* tetragonal silver cadmium iodide (Ag2CdI4) (P-42m, no. 111): optB88-vdW (remark: without LO-TO splitting) highest Γ-point phonon frequency 137 1/cm
* Cu2HgSnTe4 (I-42m): r²SCAN bulk modulus B_0 50 GPa
* orthorhombic V-Cr-Pt compound VCrPt4 (Pmmm, no. 47), +3% uniaxial strain along [010], other dimensions held: r²SCAN (remark: doubtful) frequency of the lowest Γ-point optical mode (negative values denote imaginary frequencies) 57.15 1/cm
* Ca2In2Se5 (P-3m1): r2SCAN+D3(BJ) frequency of the lowest Γ-point optical mode (negative values denote imaginary frequencies) 25.09 1/cm
* BeCdZn2Se4 (R3m), on the lattice of BeCdZn2S4: HSE calculated smallest direct gap 2.523 eV
* rhombohedral Sc-Ir compound Sc4Ir3 (R-3m, no. 166): r2SCAN+SOC formation energy from the elements -1.00 eV atom⁻¹
* tetragonal tantalum diantimonide (TaSb2) (I4/mmm, no. 139), on the lattice of HfSb2: GGA-PBEsol resistivity ρ at 300 K 28.8 μΩ·cm
* hexagonal tin germanide SnGe (P-6m2, no. 187), +0.75% uniaxial strain along [0001]: r²SCAN lattice parameter a 4.311 angstrom, unit cell dimension c 7.192 angstrom, mass density 5.488 g cm⁻³, ⟨d_NN⟩ 2.572 angstrom, min. Ge–1NN distance 2.490 angstrom, largest Ge–ligand distance in the first coordination shell 2.653 angstrom
* tetragonal potassium cobalt arsenide KCo2As2 (I4/mmm, no. 139): GGA-PBEsol formation energy from the elements -0.41 eV atom⁻¹
* rhombohedral potassium barium tin iodide K2BaSnI6 (R3, no. 146): HSE atomic volume 49.6 Å³/atom
* cubic Sr3NF3 (Pm-3m, no. 221): GGA-PBEsol formation energy from the elements -2.73 eV atom⁻¹
* tetragonal Y-Zr-Ni compound YZr2Ni2 (I4/mmm, no. 139): HSE elastic stiffness constant C33 126.5 GPa, elastic stiffness constant C44 38.18 GPa, ν_VRH 0.318, longitudinal sound speed in the polycrystalline material 4.969 km/s, transverse elastic wave velocity in the polycrystal 2.565 km/s, elastic Debye temperature θ_D 315.2 K